Calculated properties

formula  functional  separation between the metal and substrate slabs [angstrom]
TiN(001) on Si2N2O(110) (sinoite structure)  r2SCAN+rVV10  2.18
Pt(111) on a rutile-structured TiO2(100) substrate  r2SCAN+rVV10  1.95
Pd(001) on a Hf-ended SrHfO3(010) substrate  r2SCAN+rVV10  2.12
Ni(001) on a V-ended V3Si(111) substrate  r2SCAN+rVV10  1.31
Au(001) on In2O3(110) (bixbyite structure)  r2SCAN+rVV10  2.24
Rh(111) on a CaF2(111) substrate  r2SCAN+rVV10  2.51
Nb(110) on a BeAl2O4(101) substrate  r2SCAN+rVV10  1.67
Ni(111) on a MgWO4(010) substrate  r2SCAN+rVV10  2.04
Re(0001) on a β-silicon nitride-structured Si3N4(0001) substrate  r2SCAN+rVV10  1.88
Ni(001) on a β-silicon nitride-structured Si3N4(10−10) substrate  r2SCAN+rVV10  1.65
TiAl(101) on a C49-structured TiSi2(111) substrate  r2SCAN+rVV10  1.82
Tl(0001) on an AlN(11−20) substrate  r2SCAN+rVV10  2.58
Pd(111) on a NiSi(111) substrate  r2SCAN+rVV10  1.66
Ga(010) on TiO2(110) (rutile structure)  r2SCAN+rVV10  1.48
Cr(110) on a TiSi(210) substrate  r2SCAN+rVV10  1.84
In(101) on a La-ended La2SiO5(010) substrate  r2SCAN+rVV10  2.47